r2SCAN run on La3Nb4C7 [Immm] finished: formation enthalpy = -0.44 eV atom⁻¹
r²SCANh run on La8O48Sb8TcTi7 [P312, no. 149] finished: formation enthalpy = -2.80 eV atom⁻¹
r²SCAN+rVV10 run on K4MgO3 [Cc, no. 9] finished: formation enthalpy = -1.55 eV atom⁻¹
r2SCAN run on Ti8NbSi15O47N [P1] finished: formation enthalpy = -3.04 eV atom⁻¹
HSE06 run on CdZnS2 [P-4m2] finished: formation enthalpy = -0.86 eV atom⁻¹
HSE06 run on La5O12Y3 [Pm, no. 6] finished: formation enthalpy = -3.57 eV atom⁻¹
r2SCAN run on thallium bismuth disulfide [C2/m, no. 12] finished: formation enthalpy = -0.46 eV atom⁻¹
PBEsol run on CaSn [Cmcm, no. 63] finished: formation enthalpy = -0.69 eV atom⁻¹ [measured: formation enthalpy = -38 kcal/mol, or -0.824 eV/atom (298 K)]
PBEsol run on YNiSi [I41md] finished: formation enthalpy = -0.85 eV atom⁻¹
r2SCAN run on Ag2O11Ta4 [C2/c, no. 15] finished: formation enthalpy = -2.56 eV atom⁻¹
r2SCAN run on AsKN2Zr2 [P-3m1, no. 164] finished: formation enthalpy = -1.26 eV atom⁻¹
r2SCAN run on RbCu2TaS4 [C2/m] finished: formation enthalpy = -0.93 eV atom⁻¹
r2SCAN run on Cu6Ni2Re3Ta2Ti5 [P4/mmm, no. 123] finished: formation enthalpy = -0.33 eV atom⁻¹
r²SCAN+rVV10 run on ordered PdTe1.5S0.5 [P63/mmc, no. 194] finished: formation enthalpy = -0.30 eV atom⁻¹
r2SCAN run on samarium dioxycarbonate [Pbcn, no. 60] finished: formation enthalpy = -3.01 eV atom⁻¹
r2SCAN run on K2PPt8 [Amm2, no. 38] finished: formation enthalpy = -0.29 eV atom⁻¹